Computed values

r²SCAN+rVV10 run on organosilicate glass (SiCOH) with one methyl group to each Si (modelled as Si22C22O33H66), one Kr atom, at one cell's lowest site, centred 2.64 Å from the nearest atom of the undisturbed glass, closest contact Kr to H 2.80 Å (remark: not checked against measurements; the glass is a bond-switching model) finished: dissolution energy (referenced to the free gas, negative if favorable) = -0.22 eV, zero-point energy correction to the solution energy = 0.01 eV
DFT-HSE06 run on AlN, (Ge_Al + O_N) complex, charge +1, spin 1/2, about Cs symmetry, nucleus: Al with 4 N at 1.87 to 1.90 Å, 3.09 Å from the atom with the most spin, mean of 2 alike (remark: this charge is never the stable one; the isotropic part lacks core polarization) finished: ²⁷Al isotropic hyperfine coupling constant = 21.0 MHz, b(²⁷Al) = (A∥ − A_iso)/2 = 1.56 MHz